Formula	Space group	Method	Result
In8TeS2Se5	Pm	LDA	hole effective mass (harmonic mean over directions) 0.133 m_e
Ba4CaTe5	R-3m	PBEsol	hole effective mass (harmonic mean over directions) 0.417 m_e; Hill-averaged shear modulus G_H 18.56 GPa; E_VRH 47.00 GPa; elastic constant C11 56.04 GPa; elastic constant C12 18.31 GPa
CdZn3SeS2Te	Imm2	PBEsol	hole effective mass (harmonic mean over directions) 0.250 m_e; mixing energy relative to CdZn3Se3Te and CdZn3S3Te in the Imm2 structure 0.512 meV per atom
Mg2CdZn3S6	P31m	mTASK	hole effective mass (harmonic mean over directions) 0.664 m_e